First-principles data

crystal & symmetry & case & theory & remark & result \\
\hline
tetragonal TiBa2Se2S2 & I4/mmm, no. 139 & electrons in the conduction band & r2SCAN + spin-orbit coupling & The undoped crystal's own electrons and holes change the coefficient by 10 μV/K or more up to 10¹⁹ per cm³ at 300 K, up to 10²⁰ at 600 K and up to 10²⁰ at 900 K, and the second set's often at heavier doping and lower temperature too. Those values hang on the gap, and on giving electrons and holes the same relaxation time. r2SCAN can close a real gap. HSE06 gives these bands a gap of 0.36 eV & Seebeck coefficient at 900 K (doping 1e+18 per cm³) -38 μV/K; Seebeck coefficient at 900 K (doping 1e+19 per cm³) -42 μV/K; Seebeck coefficient at 900 K (doping 1e+20 per cm³) -70 μV/K \\
trigonal Ga3Pb3Ge2SbO14 & P321, no. 150 & electrons in the conduction band & r2SCAN + spin-orbit coupling & - & Seebeck coefficient at 900 K (doping 1e+18 per cm³) -564 μV/K; Seebeck coefficient at 900 K (doping 1e+19 per cm³) -367 μV/K; Seebeck coefficient at 900 K (doping 1e+20 per cm³) -181 μV/K; Seebeck coefficient at 900 K (doping 1e+21 per cm³) -46 μV/K \\
orthorhombic HfCuTlSe3 & Cmcm, no. 63 & electrons in the conduction band & r2SCAN + spin-orbit coupling & The undoped crystal's own electrons and holes change the coefficient by 10 μV/K or more up to 10¹⁸ per cm³ at 600 K and up to 10¹⁹ at 900 K, and the second set's often at heavier doping and lower temperature too. Those values hang on the gap, and on giving electrons and holes the same relaxation time. r2SCAN usually makes a gap too narrow. HSE06 gives these bands a gap of 1.19 eV & Seebeck coefficient at 900 K (doping 1e+18 per cm³) -101 μV/K; Seebeck coefficient at 900 K (doping 1e+19 per cm³) -435 μV/K; Seebeck coefficient at 900 K (doping 1e+20 per cm³) -333 μV/K; Seebeck coefficient at 900 K (doping 1e+21 per cm³) -139 μV/K \\
Ca3MoO6 & P21/c & electrons & r2SCAN + spin-orbit coupling & - & Seebeck coefficient at 900 K (doping 1e+18 per cm³) -779 μV/K; Seebeck coefficient at 900 K (doping 1e+19 per cm³) -581 μV/K; Seebeck coefficient at 900 K (doping 1e+20 per cm³) -384 μV/K; Seebeck coefficient at 900 K (doping 1e+21 per cm³) -195 μV/K \\